Simulation summary

compound & space group & theory & result \\
\hline
MgZrPd$_{2}$Bi$_{2}$ & No. 122 & DFT-r2SCAN & Mg RMS displacement per axis at 298 K 0.110 Å; Zr RMS displacement per axis at 298 K 0.076 Å; Pd RMS displacement per axis at 298 K 0.086 Å; Bi RMS displacement per axis at 298 K 0.081 Å \\
BaGa$_{2}$Se$_{4}$ & No. 66 & r2SCAN+rVV10 & Ba RMS displacement per axis at 298 K 0.121 Å; Ga RMS displacement per axis at 298 K 0.111 Å; Se RMS displacement per axis at 298 K 0.113 Å \\
CoTi2O2(PO4)2 & P21/c & r2SCAN+U & Co RMS displacement per axis at 298 K 0.076 Å; Ti RMS displacement per axis at 298 K 0.065 Å; P RMS displacement per axis at 298 K 0.063 Å; O RMS displacement per axis at 298 K 0.088 Å \\
Ti2FeNiSb2 & R3m & DFT-r2SCAN & Ti RMS displacement per axis at 298 K 0.067 Å; Fe RMS displacement per axis at 298 K 0.060 Å; Ni RMS displacement per axis at 298 K 0.067 Å; Sb RMS displacement per axis at 298 K 0.062 Å \\
Mn$_{4}$SiO$_{7}$ & No. 173 & r2SCAN+U & Mn RMS displacement per axis at 298 K 0.077 Å; Si RMS displacement per axis at 298 K 0.069 Å; O RMS displacement per axis at 298 K 0.083 Å \\
Mn$_{3}$Ni$_{2}$ & No. 123 & DFT-r2SCAN & Mn RMS displacement per axis at 298 K 0.074 Å; Ni RMS displacement per axis at 298 K 0.070 Å \\
LaCrIrO$_{6}$ & No. 163 & r2SCAN+U & La RMS displacement per axis at 298 K 0.087 Å; Cr RMS displacement per axis at 298 K 0.071 Å; Ir RMS displacement per axis at 298 K 0.065 Å; O RMS displacement per axis at 298 K 0.092 Å \\
Ca$_{2}$Si$_{5}$N$_{8}$ & No. 9 & DFT-r2SCAN & Ca RMS displacement per axis at 298 K 0.089 Å; Si RMS displacement per axis at 298 K 0.055 Å; N RMS displacement per axis at 298 K 0.072 Å \\
Ti$_{3}$O$_{3}$N$_{2}$ & No. 63 & DFT-r2SCAN & Ti RMS displacement per axis at 298 K 0.063 Å; O RMS displacement per axis at 298 K 0.081 Å; N RMS displacement per axis at 298 K 0.064 Å \\
Ge$_{2}$V$_{2}$O$_{7}$ & No. 15 & r2SCAN+U & Ge RMS displacement per axis at 298 K 0.077 Å; V RMS displacement per axis at 298 K 0.074 Å; O RMS displacement per axis at 298 K 0.105 Å \\
antiperovskite Sc$_{3}$SnC & - & DFT-r2SCAN & Sc RMS displacement per axis at 298 K 0.072 Å; Sn RMS displacement per axis at 298 K 0.073 Å; C RMS displacement per axis at 298 K 0.067 Å \\
cubic Zr$_{2}$C & - & DFT-r2SCAN & Zr RMS displacement per axis at 298 K 0.060 Å; C RMS displacement per axis at 298 K 0.070 Å \\
HoNbO4 & C2/c & DFT-r2SCAN & Ho RMS displacement per axis at 298 K 0.064 Å; Nb RMS displacement per axis at 298 K 0.062 Å; O RMS displacement per axis at 298 K 0.081 Å \\
Cu$_{2}$MnHfS$_{4}$ & No. 121 & DFT-r2SCAN & Cu RMS displacement per axis at 298 K 0.151 Å; Mn RMS displacement per axis at 298 K 0.126 Å; Hf RMS displacement per axis at 298 K 0.102 Å; S RMS displacement per axis at 298 K 0.116 Å \\
LaNi$_{2}$P$_{2}$ & No. 139 & DFT-r2SCAN & La RMS displacement per axis at 298 K 0.077 Å; Ni RMS displacement per axis at 298 K 0.095 Å; P RMS displacement per axis at 298 K 0.088 Å \\
BaYCuSe$_{3}$ & No. 63 & r2SCAN+rVV10 & Ba RMS displacement per axis at 298 K 0.110 Å; Y RMS displacement per axis at 298 K 0.091 Å; Cu RMS displacement per axis at 298 K 0.122 Å; Se RMS displacement per axis at 298 K 0.094 Å \\
SrCo$_{2}$F$_{6}$ & No. 162 & r2SCAN+U & Sr RMS displacement per axis at 298 K 0.097 Å; Co RMS displacement per axis at 298 K 0.097 Å; F RMS displacement per axis at 298 K 0.130 Å \\
CuCrO2 & P63/mmc & r2SCAN+U & Cu RMS displacement per axis at 298 K 0.100 Å; Cr RMS displacement per axis at 298 K 0.059 Å; O RMS displacement per axis at 298 K 0.068 Å \\
CuInSe$_{2}$ & No. 121 & r2SCAN+rVV10 & Cu RMS displacement per axis at 298 K 0.171 Å; In RMS displacement per axis at 298 K 0.141 Å; Se RMS displacement per axis at 298 K 0.140 Å \\
Sr2ScSbO6 & P21/c & DFT-r2SCAN & Sr RMS displacement per axis at 298 K 0.083 Å; Sc RMS displacement per axis at 298 K 0.060 Å; Sb RMS displacement per axis at 298 K 0.050 Å; O RMS displacement per axis at 298 K 0.088 Å \\
BiScTeO6 & P-31c & DFT-r2SCAN & Bi RMS displacement per axis at 298 K 0.082 Å; Sc RMS displacement per axis at 298 K 0.077 Å; Te RMS displacement per axis at 298 K 0.061 Å; O RMS displacement per axis at 298 K 0.087 Å \\
SrCu$_{3}$O$_{4}$ & No. 65 & DFT-r2SCAN & Sr RMS displacement per axis at 298 K 0.087 Å; Cu RMS displacement per axis at 298 K 0.087 Å; O RMS displacement per axis at 298 K 0.100 Å \\
ordered Hf$_{0.125}$Ti$_{0.875}$N & No. 225 & DFT-r2SCAN & Hf RMS displacement per axis at 298 K 0.048 Å; Ti RMS displacement per axis at 298 K 0.060 Å; N RMS displacement per axis at 298 K 0.058 Å \\
KHf2(PO4)3 & R-3c & DFT-r2SCAN & K RMS displacement per axis at 298 K 0.197 Å; Hf RMS displacement per axis at 298 K 0.064 Å; P RMS displacement per axis at 298 K 0.072 Å; O RMS displacement per axis at 298 K 0.117 Å \\